Calculated properties

r2SCAN+rVV10 shifted to the HSE06 gap run on tetragonal AgIn4AlSe8 (P-42m, tetragonal) finished: long-wavelength refractive index = 2.60, ε_∞ = 6.76, index of refraction n for 589 nm light = 2.84, long-wavelength birefringence = 0.051, Δn at 589 nm = 0.176, photon energy hν at the 1 per micron onset of direct absorption = 1.52 eV
r²SCAN run on tetragonal ScMnCu4Ga2 (P4/mmm, tetragonal) finished: theoretical band gap E_g = 0.00 eV
HSE run on AgMg2SnSe4 (I-42m) finished: theoretical band gap E_g = 0.00 eV
r2SCAN+U run on Li5NiSi2O8 (C2) finished: electron effective mass at 5° from the a axis = 10 m_e, effective mass of electrons along the crystallographic b axis = 10 m_e, conduction-band effective mass at 5° from the normal to the (001) plane = 29 m_e
r²SCAN run on Co2RuIr9 (P4/mmm) finished: 3d orbital population per Co atom (occupied states) = 7.6, barycentre of the filled part of the Co 3d band referenced to the Fermi energy = -2.84 eV, 4d orbital population per Ru atom (occupied states) = 7.2, barycentre of the filled part of the Ru 4d band referenced to the Fermi energy = -3.55 eV, 5d orbital population per Ir atom (occupied states) = 7.9, barycentre of the filled part of the Ir 5d band referenced to the Fermi energy = -3.77 eV
r²SCAN run on tetragonal Ti3RhGa2 (P4/mmm, tetragonal) finished: bulk elastic modulus = 142 GPa
r²SCAN run on tetragonal Y4PdAg3 (P4/mmm, tetragonal) (remark: metallic, and in good metals electrons carry most of the heat) finished: bulk modulus divided by modulus of rigidity = 2.65, v_l = 4.07 km s⁻¹, shear-wave speed c_s = 2.04 km s⁻¹, average speed of sound = 2.29 km s⁻¹, Debye characteristic temperature = 239 K, theoretical minimum κ_L = 0.56 W/(m K)
r2SCAN+rVV10 shifted to the HSE06 gap run on rhombohedral Ag2OsCl6 (R-3, rhombohedral) finished: theoretical absorption edge offset above E_g = 0.19 eV, photon energy hν at the 10 per micron onset of direct absorption = 1.49 eV, absorption coefficient at 589 nm from direct transitions = 8.1 per μm, ideal PCE at 0.5 μm absorber thickness (direct transitions only) = 26.7 %
r²SCAN run on BaRhCuSb2 (P4/nmm) finished: ρλ product along the least favorable axis = 97.3 ×10⁻¹⁶ Ω m²
r²SCAN run on orthorhombic Ba4Pd3Cu (Pmm2, orthorhombic) finished: elastic constant C44 = 17.5 GPa, elastic constant C55 = 14.1 GPa, elastic constant C66 = 15.5 GPa
HSE run on trigonal Bi3SCl7 (P3m1, trigonal) finished: theoretical band gap E_g = 3.34 eV
r2SCAN+rVV10 run on monoclinic K2PmScSe4 (P2/m, monoclinic) (remark: 4f levels left out) finished: theoretical band gap E_g = 1.82 eV
r2SCAN+U run on cubic Ba2NpRuO6 (Fm-3m, cubic) finished: 5p orbital population per Ba atom (occupied states) = 5.9, barycentre of the filled part of the Ba 5p band referenced to the Fermi energy = -13.05 eV, 6d orbital population per Np atom (occupied states) = 1.6, barycentre of the filled part of the Np 6d band referenced to the Fermi energy = -4.79 eV, 5f orbital population per Np atom (occupied states) = 3.8, barycentre of the filled part of the Np 5f band referenced to the Fermi energy = -2.02 eV
r2SCAN+rVV10 run on monoclinic Rb2NaPuBr6 (P2_1/c, monoclinic) finished: magnetisation μ_0M = 0.17 T
HSE run on AgMn3O8 (C2/m) finished: largest absolute integrated magnetization in any Mn atomic sphere = 2.80 μB, largest absolute integrated magnetization in any Ag atomic sphere = 0.44 μB
r²SCAN run on hexagonal Sc3Pd2Al3Si (P-62m, hexagonal) finished: unscreened free-carrier plasma energy ħω_p = 3.20 eV, minimum unscreened ħω_p over polarizations = 2.68 eV, ħω of the lowest plasmon = 13.83 eV, plasmonic FOM (−Re ε/Im ε) at 633 nm = 0.17, percentage of solar radiation absorbed by an opaque slab = 40 %, luminous transmittance of a 10 nm thick film = 24 %
r2SCAN+rVV10 run on monoclinic Fr2PbBi2 (C2/m, monoclinic) finished: Pb-6s N(E_F) per eV per Pb atom = 0.014, Pb-6p N(E_F) per eV per Pb atom = 0.042, Bi-6s N(E_F) per eV per Bi atom = 0.006, Bi-6p N(E_F) per eV per Bi atom = 0.083
r2SCAN+rVV10 run on triclinic ZnSb2H4F16 (P-1, triclinic) finished: nearest-neighbour bond length d(H–F) = 0.96 Å, nearest-neighbour bond length d(Sb–F) = 1.86 Å, nearest-neighbour bond length d(Zn–F) = 2.00 Å
r2SCAN+rVV10 run on Cs3Nd2SmS6 (C2/m) finished: avg. Bader charge (Cs) = 0.79 e, avg. Bader charge (Nd) = 1.97 e, avg. Bader charge (Sm) = 1.96 e, avg. Bader charge (S) = -1.38 e
r2SCAN shifted to the HSE06 gap+SOC run on monoclinic RbNaAgBi (P2_1/m, monoclinic) finished: long-wavelength refractive index = 3.18, ε_∞ = 10.1, index of refraction n for 589 nm light = 3.93, long-wavelength birefringence = 0.737, Δn at 589 nm = 1.643, photon energy hν at the 1 per micron onset of direct absorption = 0.99 eV
r2SCAN+rVV10 run on tetragonal La2As (I4/mmm, tetragonal) finished: magnetisation μ_0M = 0.10 T, spin polarization at the Fermi level = -4 %
r²SCAN run on Cu3Zn2 (C2/m) finished: wavelength of the reflectance dip = 490 nm, reflectance at the dip minimum = 40 %
r²SCAN run on V5Si3 (I4/mcm) finished: V-3d N(E_F) per eV per V atom = 0.80, Si-3p N(E_F) per eV per Si atom = 0.081
r²SCAN run on monoclinic Na3Sr2TaO6 (C2/m, monoclinic) finished: volume = 14.3 Å³ per atom